At the r2SCAN level, an In atom (bonded to 6 O; 3.49 Å from the defect) at an O vacancy holding one H (charge -1; as H on metal; the missing O was bonded to 2 In and 1 Ga; nearest metals In at 1.9 Å, In at 2.1 Å, Ga at 2.4 Å, Ga at 3.3 Å and Ga at 3.4 Å) in amorphous InGaZnO_x (In/Ga/Zn molar ratio 3/2/1) (remark: not checked against measurements; a learned potential made the glass; it may ionize in a larger cell; metals trap two of the electrons, and in HSE06 such forms are almost never as stable as charge +1; without the cell's charged background, about 0.2 eV higher per unit of positive charge; with the core hole its sign may differ) shows an initial-state chemical shift of the In 1s binding energy from its mean in the defect-free film of -0.34 eV and an In 1s BE shift (initial state only, same atom, defective minus pristine) of -0.21 eV.